* gaseous SiMeBr2, name: dibromo(methyl)silicon: ωB97M-V//ωB97X-D3(BJ) Si 3p weight in the excess-electron MO of the relaxed anion 38 %, Si 3s weight in the excess-electron MO of the relaxed anion 25 %, Br 4p weight in the excess-electron MO of the relaxed anion 23 %, C 2p weight in the excess-electron MO of the relaxed anion 6 %, rms radius of the added electron's orbital at the anion equilibrium geometry 2.0 Å
* gaseous Si(iPr)Cl2, name: dichloro(isopropyl)silicon: ωB97M-V//ωB97X-D3(BJ) Si 3p weight in the excess-electron MO of the relaxed anion 42 %, Si 3s weight in the excess-electron MO of the relaxed anion 23 %, Cl 3p weight in the excess-electron MO of the relaxed anion 16 %, C 2p weight in the excess-electron MO of the relaxed anion 11 %, rms radius of the added electron's orbital at the anion equilibrium geometry 2.0 Å
* gaseous SiMe(NH2)2, name: diamido(methyl)silicon: ωB97M-V//ωB97X-D3(BJ) Si 3p weight in the excess-electron MO of the relaxed anion 54 %, Si 3s weight in the excess-electron MO of the relaxed anion 23 %, H 1s weight in the excess-electron MO of the relaxed anion 10 %, residual weight of the relaxed anion's extra-electron orbital after projecting out the occupied free-atom shells 4 %, rms radius of the added electron's orbital at the anion equilibrium geometry 1.9 Å
* gaseous Si(NCO)2, name: bis(isocyanato)silicon: ωB97M-V//ωB97X-D3(BJ) Si 3p weight in the excess-electron MO of the relaxed anion 84 %, C 2p weight in the excess-electron MO of the relaxed anion 7 %, O 2p weight in the excess-electron MO of the relaxed anion 6 %, rms radius of the added electron's orbital at the anion equilibrium geometry 2.2 Å
* gaseous SiHMeCl, name: chlorohydrido(methyl)silicon: ωB97M-V//ωB97X-D3(BJ) Si 3p weight in the excess-electron MO of the relaxed anion 55 %, Si 3s weight in the excess-electron MO of the relaxed anion 22 %, Cl 3p weight in the excess-electron MO of the relaxed anion 9 %, H 1s weight in the excess-electron MO of the relaxed anion 8 %, rms radius of the added electron's orbital at the anion equilibrium geometry 1.9 Å
* gaseous Si(SH)2, name: bis(sulfanyl)silicon: ωB97M-V//ωB97X-D3(BJ) Si 3p weight in the excess-electron MO of the relaxed anion 81 %, S 3p weight in the excess-electron MO of the relaxed anion 11 %, rms radius of the added electron's orbital at the anion equilibrium geometry 2.0 Å
* gaseous Si(OMe)2(OtBu), name: (tert-butoxo)dimethoxosilicon: ωB97M-V//ωB97X-D3(BJ) Si 3p weight in the excess-electron MO of the relaxed anion 37 %, Si 3s weight in the excess-electron MO of the relaxed anion 29 %, O 2p weight in the excess-electron MO of the relaxed anion 21 %, C 2p weight in the excess-electron MO of the relaxed anion 6 %, rms radius of the added electron's orbital at the anion equilibrium geometry 1.8 Å
* gaseous SiCl(OMe)3, name: chlorotrimethoxysilane: ωB97M-V//ωB97X-D3(BJ) (remark: the ion is at best metastable) Si 3p weight in the excess-electron MO of the relaxed anion 31 %, Si 3s weight in the excess-electron MO of the relaxed anion 26 %, Cl 3p weight in the excess-electron MO of the relaxed anion 18 %, O 2p weight in the excess-electron MO of the relaxed anion 10 %, C 2p weight in the excess-electron MO of the relaxed anion 5 %, residual weight of the relaxed anion's extra-electron orbital after projecting out the occupied free-atom shells 5 %
* gaseous SiMe2(NHMe), name: dimethyl(methylamido)silicon: ωB97M-V//ωB97X-D3(BJ) Si 3p weight in the excess-electron MO of the relaxed anion 60 %, Si 3s weight in the excess-electron MO of the relaxed anion 20 %, C 2p weight in the excess-electron MO of the relaxed anion 7 %, H 1s weight in the excess-electron MO of the relaxed anion 6 %, rms radius of the added electron's orbital at the anion equilibrium geometry 1.9 Å
* gaseous Si(nBu)Cl2, name: butyldichlorosilicon: ωB97M-V//ωB97X-D3(BJ) Si 3p weight in the excess-electron MO of the relaxed anion 41 %, Si 3s weight in the excess-electron MO of the relaxed anion 25 %, Cl 3p weight in the excess-electron MO of the relaxed anion 17 %, C 2p weight in the excess-electron MO of the relaxed anion 9 %, rms radius of the added electron's orbital at the anion equilibrium geometry 1.9 Å
* gaseous SiMe2F, name: fluorodimethylsilicon: ωB97M-V//ωB97X-D3(BJ) Si 3p weight in the excess-electron MO of the relaxed anion 51 %, Si 3s weight in the excess-electron MO of the relaxed anion 23 %, C 2p weight in the excess-electron MO of the relaxed anion 7 %, H 1s weight in the excess-electron MO of the relaxed anion 7 %, F 2p weight in the excess-electron MO of the relaxed anion 5 %, residual weight of the relaxed anion's extra-electron orbital after projecting out the occupied free-atom shells 5 %
* gaseous Si(nPr)F3, name: trifluoro(propyl)silane: ωB97M-V//ωB97X-D3(BJ) (remark: the ion is at best metastable) Si 3p weight in the excess-electron MO of the relaxed anion 42 %, Si 3s weight in the excess-electron MO of the relaxed anion 24 %, F 2p weight in the excess-electron MO of the relaxed anion 17 %, residual weight of the relaxed anion's extra-electron orbital after projecting out the occupied free-atom shells 10 %, rms radius of the added electron's orbital at the anion equilibrium geometry 1.9 Å
* gaseous SiH(NHMe), name: hydrido(methylamido)silicon: ωB97M-V//ωB97X-D3(BJ) (remark: more diffuse functions might bind the anion more; the ion is at best metastable) Si 3p weight in the excess-electron MO of the relaxed anion 83 %, N 2p weight in the excess-electron MO of the relaxed anion 8 %, residual weight of the relaxed anion's extra-electron orbital after projecting out the occupied free-atom shells 7 %, rms radius of the added electron's orbital at the anion equilibrium geometry 2.4 Å
* gaseous SiH2Br, name: bromosilyl radical: ωB97M-V//ωB97X-D3(BJ) Si 3p weight in the excess-electron MO of the relaxed anion 56 %, Si 3s weight in the excess-electron MO of the relaxed anion 21 %, Br 4p weight in the excess-electron MO of the relaxed anion 13 %, H 1s weight in the excess-electron MO of the relaxed anion 8 %, rms radius of the added electron's orbital at the anion equilibrium geometry 1.9 Å
* gaseous SiI(OMe), name: iodo(methoxo)silicon: ωB97M-V//ωB97X-D3(BJ) Si 3p weight in the excess-electron MO of the relaxed anion 86 %, I 5p weight in the excess-electron MO of the relaxed anion 6 %, O 2p weight in the excess-electron MO of the relaxed anion 4 %, rms radius of the added electron's orbital at the anion equilibrium geometry 2.1 Å
* gaseous Si(NMe2)(OMe)2, name: (dimethylamido)dimethoxosilicon: ωB97M-V//ωB97X-D3(BJ) Si 3p weight in the excess-electron MO of the relaxed anion 41 %, Si 3s weight in the excess-electron MO of the relaxed anion 27 %, O 2p weight in the excess-electron MO of the relaxed anion 17 %, C 2p weight in the excess-electron MO of the relaxed anion 4 %, rms radius of the added electron's orbital at the anion equilibrium geometry 1.8 Å
* gaseous SiF2(NiPr2), name: (diisopropylamido)difluorosilicon: ωB97M-V//ωB97X-D3(BJ) Si 3p weight in the excess-electron MO of the relaxed anion 39 %, Si 3s weight in the excess-electron MO of the relaxed anion 33 %, F 2p weight in the excess-electron MO of the relaxed anion 11 %, N 2p weight in the excess-electron MO of the relaxed anion 5 %, residual weight of the relaxed anion's extra-electron orbital after projecting out the occupied free-atom shells 4 %, rms radius of the added electron's orbital at the anion equilibrium geometry 1.8 Å